First-principles data

optB86b-vdW run on ZrNb4VN6 [R3] (remark: doubtful: it includes the strain energy of another functional's geometry) finished: formation energy = -1.4 eV/atom